Calculated properties

Q: What does DFT-r2SCAN give for interstitial Cu in Si2N2O in Cmc21 (in the lowest form on its migration path) (remark: not checked against measurements)?
A: The minimum eigenvalue of the elastic dipole tensor P(q = +1), electron chemical potential at the VBM (positive for a defect that expands the host) is -8.4 eV, the middle eigenvalue of the elastic dipole tensor, charge state +1, E_F at the valence band maximum (positive for lattice expansion) is -7.4 eV and the highest elastic dipole principal value for the defect with charge +1, Fermi level at the top of the valence band (expansion positive) is -5.3 eV.

Task: estimate the r2SCAN+rVV10 result for a single Cu atom on unsupported pristine single-layer graphene at 6% equibiaxial tensile strain (where it lands, in a periodic sheet of 72 atoms).
Answer: adatom-side work function 4.44 eV

Task: estimate the DFT-HSE06 result for hydrogen interstitial defect in amorphous In-Ga-Zn oxide of metal composition In:Ga:Zn = 2:1:3 (remark: a learned potential made the glass; the activation energy is too high, to judge by measurements).
Answer: spread (σ) between samples of the long-range migration energy barrier from the most stable site, charge +1 0.14 eV

Task: estimate the r2SCAN on r2SCAN+rVV10 geometries result for a free-standing (001) film of 6 cation layers cut from tetragonal (P42/nmc) Hf0.5Zr0.5O2 (indexed on a 3.6 × 3.6 × 5.2 Å cell, Hf and Zr in alternate planes, with 1 H2O taken up on each face per 26 Å² cell) (remark: the same calculation in r2SCAN+rVV10 missed its lab check; the film left that phase as it relaxed, and what it became depends on the search).
Answer: E_ads per H₂O on the clean slab (negative if exothermic) -1.996 eV

Q: What does DFT-r2SCAN give for a vacancy of Ga in zinc-blende GaP in F-43m (in its lowest form at each charge) (remark: not checked against measurements)?
A: The defect relaxation volume in charge state -1 at E_F = E_VBM is -9.6 Å^3, the defect relaxation volume in charge state -1 at E_F = E_CBM is -6.5 Å^3, the biaxial strain coefficient of the defect formation energy ((001) plane, tensile positive), lowest value over all orientations, charge state -1, Fermi energy at the valence-band edge is 29 meV/%, the max. slope of formation energy vs. (001) biaxial tensile strain across orientational variants of the defect, q = -1, E_F = VBM is 76 meV/%, the strain derivative of the defect formation energy for uniaxial stress along [110] (tensile strain positive), charge state -1, E_F at the VBM, minimum over defect orientations is -15 meV/% and the maximum strain derivative of the defect formation energy over orientations, uniaxial tension along [110], charge state -1, Fermi level at the VBM is 44 meV/%.

Task: estimate the DFT-r2SCAN result for Pca2₁ HfO₂ with 6.25% In on cation sites, compensated by vacancies on 1.56% of O sites ((111) film at -2% biaxial strain, one quasi-random Hf30In2O63 cell, single domain, axis 1 the long one and 3 along the polarization as counted from fluorite) (remark: not checked against measurements).
Answer: elastic tensor component C11 416 GPa, elastic tensor component C22 419 GPa, elastic tensor component C33 419 GPa, elastic tensor component C23 146 GPa, elastic tensor component C13 135 GPa and elastic tensor component C12 172 GPa

Q: What does r2SCAN+rVV10 give for one Sc atom on free-standing monolayer h-BN with a single B vacancy whose 3 rim atoms are replaced by O (where it lands) (remark: this method missed its lab check)?
A: The vertical distance from the sheet midplane is 1.10 Å.

Q: What does ωB97M-V//ωB97X-D3(BJ) give for gaseous SiEt(NMe2) (name: (dimethylamido)(ethyl)silicon)?
A: The positive-ion energy change on relaxing from the neutral's geometry is -0.40 eV.

Q: What does B3LYP-D4/C-PCM with no outer waters give for aqueous [V(OH)(H2O)5]²⁺ (octahedral, triplet)?
A: The largest harmonic wavenumber is 3820 cm⁻¹.

Task: estimate the DFT-r2SCAN result for a W interstitial defect (Wᵢ) in 4H-SiC (net spin 0 μB at charge +2 and 1 μB at charge +1) (remark: such barriers missed their lab check, and real ones can be far lower).
Answer: electron capture barrier from Marcus theory (initial charge state +2) 1.01 eV, classical hole capture barrier at charge +1 from the configuration coordinate diagram 0.26 eV and Marcus barrier height for hole trapping at the defect with charge +1 0.12 eV

Task: estimate the DFT-r2SCAN result for an O atom (bonded to 1 In, 1 Ga and 1 Zn; 3.16 Å from the defect) at interstitial H (charge -1; as H on metal; nearest metals Ga at 1.6 Å, Ga at 2.5 Å, Zn at 2.8 Å, Zn at 2.9 Å and Zn at 3.4 Å) in amorphous In-Ga-Zn oxide (In:Ga:Zn = 1:3:2) (remark: not checked against measurements; a learned potential made the glass; usually not the lowest form at this charge; includes a lasting rearrangement of the glass; without the cell's charged background, about 0.2 eV higher per unit of positive charge; with the core hole its sign may differ).
Answer: initial-state oxygen 1s core-electron binding energy minus its mean value in the film without defects -0.08 eV and change in the atom's initial-state O 1s binding energy on introducing the defect 0.01 eV

Q: What does LC-ωPBE-D3(BJ)/SMD//B3LYP-D4 give for the aqueous oxidation of the Si-Si bond of SiH2(OH)-Si(GeH3)3 (a cluster model of SiGe) by H2O2 (3 further explicit waters, etchant at 1 mol/L, multistep oxidation) (remark: this method missed its lab check; the change with temperature is unreliable)?
A: The lg(k/s⁻¹) per bond from Eyring theory at 80 °C and c(etchant) = 1 mol/L is -6.7.

Q: What does r2SCAN+rVV10//rev-vdW-DF2 give for the reaction MoCl3* → MoCl2* + Cl* on Mo(111) (remark: the same calculation in rev-vdW-DF2 missed its lab check)?
A: The transition-state energy relative to the adsorbed reactant is 0.28 eV.

Task: estimate the rev-vdW-DF2//r2SCAN+rVV10 result for the reaction Al(Me2amd)2* + F* → Al vacancy + AlF(Me2amd)2(g) (Me2amd = N,N'-dimethylacetamidinate) at a top Al atom (originally bonded to 3 O and 3 F) on fluorinated α-Al₂O₃(0001) with 15.3 F/nm² (1.37 nm² cell) (remark: not checked against measurements).
Answer: ΔE_des of the etch product 1.92 eV

Q: What does r2SCAN+rVV10 give for the reaction AcOH → OAc* + H* (by O-H scission; AcOH = acetic acid) on non-crystalline Ta₂O₅ with 4.7 surface OH groups per square nanometer (1.27 nm² cell) (remark: one patch of a glass that a learned potential made; the slab has a lower form)?
A: The H–O separation at the saddle point for the bond that forms is 1.23 Å, the O–Ta separation at the saddle point for the bond that forms is 2.10 Å, the O–H separation at the saddle point for the bond that breaks is 1.18 Å and the lower bound for the imaginary normal-mode frequency of the first-order saddle point is 331 cm⁻¹.

Task: estimate the DFT-r2SCAN result for an O atom (bonded to 2 In and 2 Zn; 3.42 Å from the defect) at an O vacancy holding one H (charge -1; as H on metal; the missing O was bonded to 2 In and 1 Ga; nearest metals In at 1.9 Å, Ga at 1.9 Å, In at 2.1 Å, Zn at 3.9 Å and Zn at 3.9 Å) in a-InGaZnO₄ at a low density of 5.53 g/cm³ (remark: not checked against measurements; a learned potential made the glass; metals trap two of the electrons, and in HSE06 such forms are almost never as stable as charge +1; without the cell's charged background, about 0.2 eV higher per unit of positive charge; with the core hole its sign may differ).
Answer: initial-state oxygen 1s core-electron binding energy minus its mean value in the film without defects -0.23 eV and change in the atom's initial-state O 1s binding energy on introducing the defect -0.06 eV

Q: What does DFT-r2SCAN give for P substituting Cu at the metastable Σ5 (310)[001] symmetrical tilt grain boundary of θ-CuAl₂ (substituting on the most open Cu site, one solute atom per 0.91 nm²) (remark: not checked against measurements; the solute relaxes over 1 Å off that site)?
A: The bulk-to-segregation-site energy difference for the solute, substitutional in bulk CuAl₂ as reference (negative = exothermic segregation) is -0.88 eV.

Task: estimate the r2SCAN+rVV10 result for a free-standing (110) film of 7 cation layers cut from monoclinic (P21/c) ZrO2 (bare) (remark: not checked against measurements).
Answer: mean QTAIM charge of the cations in cation plane 1 from the surface with the higher vacuum level 2.58 e, mean QTAIM charge of the cations in cation plane 2 from the surface with the higher vacuum level 2.66 e, mean QTAIM charge of the cations in cation plane 3 from the surface with the higher vacuum level 2.68 e, mean QTAIM charge of the cations in cation plane 4 from the surface with the higher vacuum level 2.67 e, mean QTAIM charge of the cations in cation plane 5 from the surface with the higher vacuum level 2.67 e and mean QTAIM charge of the cations in cation plane 6 from the surface with the higher vacuum level 2.65 e

Task: estimate the DFT-PBEsol result for brookite-type TiO₂ with 2 Er on the Ti sublattice and 1 vacancy on the O sublattice per 8 formula units (lowest arrangement found, stress-free) (remark: the same calculation in r2SCAN+rVV10 missed its lab check; the brookite cell is partly reconstructed; these methods wrongly put other TiO2 phases below rutile; the brookite cell's phonons weren't tested).
Answer: E − E_rutile -150.1 meV per formula unit

Task: estimate the transition-state theory on optB88-vdW//r2SCAN+rVV10 result for the reaction O-H* + Ru(cymene)(chd) → O-Ru(chd)(cymene·H)* (Ru(cymene)(chd) = (1,3-cyclohexadiene)(p-cymene)ruthenium) on non-crystalline SiO₂ with 4.1 surface OH groups per square nanometer (1.45 nm² cell, gas at 10 Pa) (remark: r2SCAN+rVV10 missed its lab check on sticking probabilities; a lower path may exist; one patch of a glass that a learned potential made; the adsorbed and transition states count from slightly different forms of the surface; the reference surface relaxed to a lower form; the slab has a lower form; with estimated vibrations).
Answer: log10 of the rate constant from the adsorbed state in s⁻¹ at 250 °C -0.5

Q: What does ωB97M-V//ωB97X-D3(BJ) give for the gas-phase reaction HfCl4 + cyclo[NHSiH2NHSiH2] → Hf(cyclo[NSiH2NHSiH2])Cl3 + HCl (second reactant: a molecular model of a silazane ring of two Si; surface modeled: silicon nitride)?
A: The ratio of the Eckart tunneling-corrected to the uncorrected rate constant for the highest TS at 100 °C is 1, the ratio of the Eckart tunneling-corrected to the uncorrected rate constant for the highest TS at 200 °C is 1, the ratio of the Eckart tunneling-corrected to the uncorrected rate constant for the highest TS at 300 °C is 1 and the ratio of the Eckart tunneling-corrected to the uncorrected rate constant for the highest TS at 400 °C is 1.

Task: estimate the DFT-r2SCAN result for a Zn atom (bonded to 4 O; 3.21 Å from the defect) at interstitial H (charge -1; as H on metal; nearest metals In at 1.8 Å, In at 2.0 Å, In at 3.0 Å, Ga at 3.0 Å and Zn at 3.2 Å) in amorphous indium gallium zinc oxide with an atomic ratio of In:Ga:Zn = 2:1:2 (remark: not checked against measurements; a learned potential made the glass; usually not the lowest form at this charge; without the cell's charged background, about 0.2 eV higher per unit of positive charge; with the core hole its sign may differ).
Answer: initial-state zinc 1s core-electron binding energy minus its mean value in the film without defects 0.24 eV and change in the atom's initial-state Zn 1s binding energy on introducing the defect -0.04 eV

Task: estimate the DFT-PBEsol result for Ag cluster with 6 atoms on a free-standing MoS₂ single layer containing V_S at one in 16 top S sites (lowest form found, unreacted with the surface) (remark: the same calculation in r2SCAN+rVV10 missed its lab check; each separated part has a vacancy of its own).
Answer: energy per atom to break the cluster up completely into isolated adatoms on the surface -0.47 eV, binding energy of one atom to the rest of the adsorbed cluster, relative to an isolated adatom (positive if bound) -0.35 eV, fragmentation energy into adsorbed clusters of 4 and 2 atoms 0.40 eV and fragmentation energy into adsorbed clusters of 3 and 3 atoms -0.20 eV

Q: What does harmonic transition-state theory on optB88-vdW//rev-vdW-DF2 give for the elementary step CH₃CHCH* → CH₂CHCH* + H* on the Si-terminated (011) surface of PtSi (axes b < a < c) (remark: the same calculation in rev-vdW-DF2 missed its lab check on barriers)?
A: The log10(k_1/s⁻¹), forward step, T = 200 °C is 4.1, the log10(k_1/s⁻¹), forward step, T = 300 °C is 5.5, the log10(k_1/s⁻¹), forward step, T = 400 °C is 6.4 and the log10 of the reverse rate constant in s⁻¹ at 300 °C, per site at unit coverages is 0.6.

Task: estimate the optB88-vdW//rev-vdW-DF2 result for the splitting of CH₃NH₂* into CH₃* and NH₂* on the NiSi₂(111) surface with silicon as the outermost layer (remark: the same calculation in rev-vdW-DF2 missed its lab check).
Answer: transition-state energy relative to the adsorbed reactant 1.70 eV and transition-state energy relative to the gas-phase reactant 0.63 eV

Q: What does PBE0-D3(BJ)/SMD//B3LYP-D4 give for Si(SiH₃)F₂-SiH₃ + HO₂⁻ (aqueous Si–Si cleavage, O–O bond retained, Si cluster model) (3 further explicit waters, etchant at 1 mol/L, associative path) (remark: this method missed its lab check; no saddle was found, so a constrained structure stands in for it)?
A: The activation free energy from the separated reactants to the first transition state (Si–O bond formation) at 25 °C is 24.8 kJ mol⁻¹.

Task: estimate the vdW-DF2 result for HNiPr₂ on an otherwise clean Cu(111) surface (coverage 1.14 per nm², intact) (remark: the same calculation in r2SCAN+rVV10 missed its lab check).
Answer: adsorption energy (negative if bound) -0.61 eV

Q: What does r2SCAN+rVV10 give for the reaction Ge2H6(g) → GeH3* + GeH3* (dissociative adsorption) at the two atoms of one dimer (bare Si and bare Si) on H-terminated Si(001)-(2×1) apart from the reaction site, with one Ge atom in the nearest equivalent top-layer site not bonded to the reaction site (2.36 nm² cell)?
A: The final-state Ge–Si bond length (shorter of the two bonds formed) is 2.37 Å and the interatomic distance of the longer of the two new Ge-Si bonds after the reaction is 2.37 Å.

Q: What does HSE06-D3(BJ)//r2SCAN+rVV10 give for the reaction O-H* + Sn(iPr)(NMe2)3 → O-Sn(iPr)(NMe2)2* + HNMe2 (first ligand exchange) on hydroxylated ZnO (wurtzite) (0001), 5.6 bridging OH/nm^2 (1.08 nm² cell) (remark: not checked against measurements; the polar slab has an unscreened field)?
A: The binding energy before reaction (negative if bound) is -2.13 eV, the energy change on going from the separated reactants to the separated products is -1.76 eV, the best-site reaction energy including product desorption, from separated reactants to separated products (best of the sites found) is -2.13 eV, the reaction energy from separated reactants to adsorbed products, before desorption is -2.36 eV and the desorption energy of the gas-phase product is 0.60 eV.

Task: estimate the DFT-PBEsol result for Al-doped polar orthorhombic ZrO₂ (Pca2₁) with Al on 12.5% of cation sites, compensating vacancies on 3.12% of O sites, and the dopants filling adjacent cation planes normal to b in turn (stress-free, Zr28Al4O62 cell) (remark: not checked against measurements; the polar phase is strongly distorted).
Answer: arithmetic mean of the Voigt and Reuss bulk moduli 189 GPa and Hill shear modulus, G_H 74 GPa

Task: estimate the ωB97X-D3(BJ) result for gaseous NH3⁺ (doublet, cation of: ammonia).
Answer: harmonic wavenumber of normal mode 1 of 6 in order of increasing frequency 870 cm⁻¹, harmonic wavenumber of normal mode 2 of 6 in order of increasing frequency 1536 cm⁻¹, harmonic wavenumber of normal mode 3 of 6 in order of increasing frequency 1536 cm⁻¹, harmonic wavenumber of normal mode 4 of 6 in order of increasing frequency 3369 cm⁻¹, harmonic wavenumber of normal mode 5 of 6 in order of increasing frequency 3541 cm⁻¹ and harmonic wavenumber of normal mode 6 of 6 in order of increasing frequency 3541 cm⁻¹

Task: estimate the ωB97X-D3(BJ) result for gaseous W(CO)4(NH3)⁻ (doublet, anion of: amminetetracarbonyltungsten).
Answer: Hirshfeld charge on W -0.07 e, lowest sum of C and O Hirshfeld charges within one carbonyl ligand -0.31 e, most positive Hirshfeld fragment charge of any coordinated CO -0.27 e, Hirshfeld charge on the NH3 ligand 0.23 e, Hirshfeld spin population ρ_spin(W) 0.40 and lowest integrated Hirshfeld spin density on a single carbonyl ligand -0.05